Calculated properties

SOGGA gives the point defect In(Ag)^0 (10-fold site) in rhombohedral Ag12In6Sn (R-3, #148) (38-atom supercell, elemental reference states) (remark: doubtful: it includes the strain energy of another functional's geometry) a defect formation energy of -0.3 eV. r2SCAN meta-GGA gives the point defect Va(Al)^0 (site 5 of 5) in monoclinic Al5As4N (Cm, #8) (50-atom supercell, elemental reference states) a defect formation energy of 2.8 eV. MS0 gives the point defect Rh(Hf)^0 in rhombohedral Hf2RhV3 (R-3m, #166) (24-atom supercell, elemental reference states) (remark: doubtful: it includes the strain energy of another functional's geometry) a defect formation energy of 0.9 eV. r2SCAN meta-GGA predicts that the point defect Va(Ti)^0 in monoclinic N6Sc3TaTi2 (C2/m, #12) (36-atom supercell, elemental reference states) has a defect formation energy of 3.4 eV. DFT (PBEsol) gives the point defect Ca(i)^0 in orthorhombic Ca2O7Ru2 (Imma, #74) (44-atom supercell, elemental reference states) (remark: doubtful) a defect formation energy of -2.8 eV. r2SCAN+SOC predicts that the point defect Va(La)^0 (next to 3 As, 1 Se and 2 Te) in triclinic As3La6Se2Te (P-1, #2) (36-atom supercell, elemental reference states) (remark: doubtful: it includes the strain energy of another functional's geometry) has a defect formation energy of 3.3 eV. HSE06 hybrid DFT gives a neutral As-on-P antisite (site 1 of 4) in In5GaP4As2 (P3m1) (36-atom cell, from the pure elements) (remark: doubtful: it includes the strain energy of another functional's geometry) a defect formation energy of 0.0 eV. DFT (PBEsol) predicts that a neutral V vacancy (site 2 of 2) in V3GaN (Cmcm) (30-atom cell, from the pure elements) has a defect formation energy of 2.2 eV. PET-OMAD-S (machine-learned potential) predicts that the point defect Va(Sn)^0 in tetragonal CCaLa2Sn (P4/mmm, #123) (30-atom supercell, elemental reference states) has a defect formation energy of 3.0 eV. r2SCAN+D3(BJ) predicts that the point defect Y(In)^0 (site 3 of 3) in monoclinic In3N8Sc2Y3 (Cm, #8) (32-atom supercell, elemental reference states) has a defect formation energy of -3.9 eV. PET-MAD-S 1.6 (machine-learned potential) predicts that a neutral Pd vacancy (4-fold site) in MgLa2Pd3As4 (P-4m2) (40-atom cell, from the pure elements) has a defect formation energy of 1.1 eV. r2SCAN+D3(BJ) predicts that a neutral Pd vacancy (12-fold site) in Pd6Cu2Ge (P-62m) (27-atom cell, from the pure elements) (remark: doubtful: it includes the strain energy of another functional's geometry) has a defect formation energy of 1.6 eV.